- B20 CoSi in P213, interstitial B: r²SCAN interstitial boron binding energy -3.08 eV, effective volume of one added boron atom 8.3 Å3, difference in total cell magnetic moment (with minus without one interstitial B atom) 0.00 Bohr magnetons
- HfTaC in Pnma, interstitial B: r²SCAN interstitial boron binding energy 0.83 eV, effective volume of one added boron atom 5.1 Å3, difference in total cell magnetic moment (with minus without one interstitial B atom) 0.00 Bohr magnetons
- Hf3Ge2 in P4/mbm, interstitial B: GGA-PBEsol interstitial boron binding energy 0.42 eV, effective volume of one added boron atom 6.3 Å3, difference in total cell magnetic moment (with minus without one interstitial B atom) 0.00 Bohr magnetons
- PrMg5 in No. 191, boron interstitial defect (B_i): r²SCAN (remark: 4f moments left out) interstitial boron binding energy -0.83 eV, effective volume of one added boron atom 1.5 Å3, difference in total cell magnetic moment (with minus without one interstitial B atom) 0.00 Bohr magnetons
- Zr3O in No. 155, boron interstitial defect (B_i): r²SCAN interstitial boron binding energy 0.69 eV, effective volume of one added boron atom 7.0 Å3, difference in total cell magnetic moment (with minus without one interstitial B atom) 0.00 Bohr magnetons
- MnCuAs (copper manganese arsenide) in No. 62, boron interstitial defect (B_i): r²SCAN (remark: may include the filling of a band) interstitial boron binding energy -3.13 eV
- hexagonal Pd2Ge in No. 189, boron interstitial defect (B_i): r²SCAN interstitial boron binding energy -1.10 eV, effective volume of one added boron atom 9.8 Å3, difference in total cell magnetic moment (with minus without one interstitial B atom) 0.00 Bohr magnetons
- HgCdTe2 in No. 115, boron interstitial defect (B_i): r2SCAN+rVV10 (remark: may include the filling of a band) interstitial boron binding energy -2.98 eV
- La3PbSn6 in No. 65, boron interstitial defect (B_i): r²SCAN interstitial boron binding energy -1.71 eV, effective volume of one added boron atom 6.9 Å3, difference in total cell magnetic moment (with minus without one interstitial B atom) 0.00 Bohr magnetons
- RbAg3Al2 in No. 63, boron interstitial defect (B_i): r²SCAN (remark: in a cell of 24 atoms) interstitial boron binding energy -2.34 eV, effective volume of one added boron atom 22.9 Å3
- Zr3Zn3N in No. 227, boron interstitial defect (B_i): r²SCAN interstitial boron binding energy 0.51 eV, effective volume of one added boron atom 7.6 Å3, difference in total cell magnetic moment (with minus without one interstitial B atom) 1.54 Bohr magnetons
- CoNi3Si4 in No. 11, boron interstitial defect (B_i): r²SCAN interstitial boron binding energy -1.38 eV, effective volume of one added boron atom 4.7 Å3, difference in total cell magnetic moment (with minus without one interstitial B atom) 0.00 Bohr magnetons